r²SCAN+rVV10 gives the reaction SiCl2(g) → SiCl2* (addition to dangling bonds; the Si atom bridges the two sites) at the two atoms of one dimer (bare Ge and bare Ge) on Si(001)-(2×1) with all other surface sites capped by H (2.36 nm² supercell) (remark: this method missed its lab check on barriers; no saddle was found; the barrier from the intact adsorbed state is unknown) an activation energy from the start of the reaction path of 0.00 eV.

HSE06-D3(BJ)//r²SCAN+rVV10 predicts that the reaction Si(SiH3)4(g) → Si(SiH3)3* + SiH3* (dissociative adsorption) at the two atoms of one dimer (bare Si and bare Si) on (001)-oriented Si with an otherwise Cl-saturated 2×1 surface reconstruction (cell area 2.36 nm²) (remark: r2SCAN+rVV10 missed its lab check on barriers) has a reaction barrier with respect to the adsorbed initial state of 1.16 eV, a transition state energy ETS referenced to the non-interacting reactants of -0.24 eV, an energy barrier in the reverse direction of 2.11 eV and an overall energy barrier (largest rise from any state to a subsequent one) of 1.16 eV.

r²SCAN+rVV10 gives the reaction AlMe2(OiPr) → AlMe(OiPr)* + Me* (dissociative adsorption) on bare β-Si3N4(0001) (1.50 nm² cell) (remark: this method missed its lab check on barriers; no saddle was found; the barrier from the intact adsorbed state is unknown) an activation energy from the start of the reaction path of 0.00 eV.

rev-vdW-DF2//r²SCAN+rVV10 predicts that the reaction O-SiMe(OMe)2* + H2O → O-SiMe(OH)(OMe)* + MeOH (co-reactant's ligand exchange; following O-H* + SiMe(OMe)3 → O-SiMe(OMe)2* + MeOH; the grafted Si is bonded to one O of the surface) on amorphous SiO2 surface bearing 4.1 OH groups per nm² (1.45 nm² supercell) (remark: r2SCAN+rVV10 missed its lab check on barriers; one patch of a glass that a learned potential made) has an energy barrier measured from the adsorbed state of 1.11 eV, a relative energy of the transition state (zero = separated reactants) of 0.63 eV and a reverse reaction barrier relative to the adsorbed product state of 0.80 eV.

optB88-vdW//r²SCAN+rVV10 gives the reaction Mo(C6H6)2 → C12H11Mo* + H* (by C-H scission) at a full inhibitor layer of aniline (bound by aniline → C6H6N* + ½ H2; 2.6 per nm²), less one molecule per cell, on bare Mo(110) (1.54 nm² cell) (remark: not checked against measurements) a reaction barrier from the adsorbed state of 0.27 eV.

HSE06-D3(BJ)//r²SCAN+rVV10 predicts that the reaction O-H* + Ru(cymene)(chd) → O-Ru(chd)(cymene·H)* (Ru(cymene)(chd) = (1,3-cyclohexadiene)(p-cymene)ruthenium) on a-TiO2 with an OH site density of 4.1 sites/nm² (surface cell area 1.46 nm²) (remark: r2SCAN+rVV10 missed its lab check on barriers; a lower path may exist; one patch of a glass that a learned potential made) has a reaction barrier from the adsorbed state of 1.84 eV and a ΔETS (vs. separated reactants) of 0.28 eV.

optB88-vdW//r²SCAN+rVV10 predicts that the reaction MoCp2H2 → MoH(C5H5)2* + H* (MoCp2H2 = bis(cyclopentadienyl)dihydridomolybdenum) on a-Al2O3 with an OH site density of 7.2 sites/nm² (surface cell area 1.11 nm²) (remark: r2SCAN+rVV10 missed its lab check on barriers; one patch of a glass that a learned potential made; the slab has a lower form) has a reaction barrier from the adsorbed state of 1.96 eV and a ΔETS (vs. separated reactants) of 0.70 eV.

HSE06-D3(BJ)//r²SCAN+rVV10 predicts that the reaction Ge2H6(g) → Ge2H5* + H* (dissociative adsorption) at two bonded surface atoms (bare Ge and bare Ge) on Ge(110) surface with all other surface sites capped by H (1.36 nm² supercell) (remark: r2SCAN+rVV10 missed its lab check on barriers) has an energy barrier measured from the adsorbed state of 0.74 eV, a relative energy of the transition state (zero = separated reactants) of 0.12 eV, a reverse barrier height Eb,rev of 2.14 eV and an overall energy barrier (largest rise from any state to a later one) of 0.74 eV.

RPBE//r²SCAN+rVV10 gives the reaction C (adatom) + Si (top layer) → C (top layer) + Si (adatom) (an adatom's exchange into the top layer) on clean Si(001)-2×1, strained by −1.5% in its plane (2.29 nm² cell) (remark: not checked against measurements) an activation energy barrier (Ea) of 0.93 eV and a reverse barrier height Eb,rev of 1.43 eV.

optB88-vdW//r²SCAN+rVV10 predicts that the reaction Mo(PhEt)2 → C16H19Mo* + H* (by C-H scission, on the surface's metal atoms; Mo(PhEt)2 = bis(ethylbenzene)molybdenum) at a full inhibitor layer of butylphosphonic acid (bound by BuPO3H2 → PC4H10O3* + ½ H2; 5.6 per nm²), less one molecule per cell, on pristine (100) surface of TiN (surface cell area 1.78 nm²) (remark: not checked against measurements; from a constrained structure, not a true saddle; its electronic state is in doubt) has a reaction barrier from the adsorbed state of 3.34 eV.

HSE06-D3(BJ)//r²SCAN+rVV10 gives the reaction O-[C4H12NSi]* + Hf(MeCp)2Me2 → O-Hf(MeCp)2Me* + [C4H12NSi]Me (Hf(MeCp)2Me2 = dimethylbis(methylcyclopentadienyl)hafnium) at a full inhibitor layer of bis(dimethylamino)dimethylsilane (bound by SiMe2(NMe2)2 + H* → SiC4H12N* + C2H7N; 1.7 per nm²) on a-HfO2 with an OH site density of 6.7 sites/nm² (surface cell area 1.19 nm²) (remark: not checked against measurements; crowded by its periodic images; from a constrained structure, not a true saddle; one patch of a glass that a learned potential made; other bonds change too) a reaction barrier from the adsorbed state of 3.82 eV.